Simulation summary

- monoclinic ZrO2 (P21/c), F on O's site next to Y on Zr's site, charge -1, spin 1/2, on the O site with 3 Zr at a mean 2.09 Å, about C1 symmetry, nucleus: Zr with 7 O at 2.08 to 2.26 Å, 3.24 Å from the atom with the most spin: hybrid DFT (HSE06) (remark: not checked against measurements) quadrupole coupling eQVzz/h of ⁹¹Zr -15.1 MHz, field-gradient asymmetry η 0.45